Calculated properties

crystal, symmetry, case, method, remark, result, measured
Hf2ZrPt, P4/mmm, -, DFT (r2SCAN), doubtful, bulk resistivity at room temperature 42.7 μΩ-cm, -
AuSnBi, F-43m, -, DFT-PBEsol, without LO-TO splitting, top zone-centre optical mode 96 cm⁻¹, -
LaRuSi, P4/nmm, -, BEEF-vdW, -, formation energy from the elements -0.78 eV per atom, -
Nb6InSn, Pm-3, -2% uniaxial strain along [001], DFT (r2SCAN), -, V/N 18.6 Å3/atom, -
CsAcTeSe, No. 160, -, DFT (r2SCAN), -, calculated minimum direct band gap 2.660 eV, -
MoIr5, No. 65, at 16 GPa, PBEsol+DMFT, -, calculated bandgap energy 0.00 eV, -
Cs4Na2Li2TeSe3, No. 42, -, DFT (r2SCAN), -, calculated minimum direct band gap 2.862 eV, -
ScAl4P5, I-4, -, DFT (r2SCAN), doubtful, harmonic average of the effective mass of holes over crystal directions 0.738 m0, -
AcLaTl2Se2S2, No. 10, -, LAK, doubtful: it includes the strain energy of another functional's geometry, formation energy referenced to the P2/m phases of AcLaTl2Se4 and AcLaTl2S4 4.188 meV/atom, -
CdI2-type nickel dioxide, -, -0.75% uniaxial strain along [1-100], r2SCAN+D3(BJ), -, E_strain 0.652 meV/atom; longitudinal stress in uniaxial tension (+) or compression (−) -2.667 GPa, -
anatase-type SnO2, I41/amd, -, B1WC, -, calculated minimum direct band gap 3.640 eV, SnO2 (P42/mnm): band gap 3.7 eV (n-type)
scheelite-type ScVO4, I41/a, -0.75% biaxial strain in the (001) plane, DFT (r2SCAN), -, softest optical mode frequency at q = 0 (negative if unstable) 182.0 cm⁻¹; mean clamped-ion dielectric constant 5.524; n_∞ (orientational average) 2.350; signed birefringence (n_ε − n_ω) -0.166, -
CdAlAsSe, R3m, -, AM05, -, calculated bandgap energy 1.17 eV, -
Al2NP, No. 115, -, PET-OMAD-S (machine-learned potential), -, "second-order elastic constant C44 78.37 GPa; Poisson's ratio (Hill) 0.274; theoretical Vickers hardness (H_v, empirical model) 9.905 GPa; longitudinal sound speed in the polycrystalline material 8.707 km/s; transverse elastic wave velocity in the polycrystal 4.857 km/s; Debye characteristic temperature from elastic data 656.2 K", -
fcc gold, -, +3% uniaxial strain along [110], revTPSS, -, density of states N(E) averaged over approximately E_F ± 0.2 eV 0.285 states/eV per atom; mean carrier speed at the Fermi energy 13.47 10⁵ m/s; direction-averaged ω_p 8.856 eV; ρ × λ (directional average) 8.569 10⁻¹⁶ Ω m², "unstrained Au (Fm-3m): plasma energy 9 eV (Drude, interband term separate)"
Na2YBiO4, No. 10, -, WC, -, calculated bandgap energy 2.21 eV, -